Calculated properties

compound & symmetry & case & theory & remark & result \\
\hline
Sn2VO6B & P1, no. 1 & - & r2SCAN+rVV10 & - & mass density 4.93 g/cc; energy relative to competing phases 317 meV/atom; cohesive energy 5.43 eV atom⁻¹ \\
ScFeGeSe5 & P-1, no. 2 & - & r2SCAN+rVV10 & - & volume 23.4 A^3/atom \\
(001)-oriented V2O5 surface & P2_1/m, no. 11 & - & r2SCAN+rVV10 & - & E_vac − E_VBM 9.02 eV \\
SbO2 & C2 & (101) surface & r²SCAN & perhaps lowered by a distortion & E_surf 0.70 J m-2 \\